HSE06 run on K₄Pu₃HfS₈ in No. 166 finished: calculated E_gap = 0.00 eV
r²SCAN run on CaZnGa₂ in No. 63 finished: calculated E_gap = 0.00 eV
HSE06 run on UH2I2Cl2 in C2/m finished: calculated E_gap = 3.00 eV
HSE06 run on Ra₂BiNbO₆ in No. 148 finished: calculated E_gap = 3.36 eV
HSE06 run on Sr₃FeNb₂O₉ in No. 2 finished: calculated E_gap = 1.65 eV
HSE06 run on Ag2ReBr6 in R-3 finished: calculated E_gap = 2.32 eV
GW (G0W0 from r2SCAN) run on Ba3W2O9 in R-3m finished: calculated E_gap = 4.52 eV
r²SCAN run on Rb₂Pb₂Si₂O₇ in No. 164 finished: calculated E_gap = 3.74 eV
HSE06 run on KCd₂P₃O₁₀ in No. 11 finished: calculated E_gap = 5.47 eV
r2SCAN+U run on K₂CuMnCl₆ in No. 139 finished: calculated E_gap = 0.07 eV
HSE06 run on Pb2InI5 in I4/mcm finished: calculated E_gap = 2.41 eV
HSE06 run on MgAl₂SiN₄ in No. 121 finished: calculated E_gap = 4.48 eV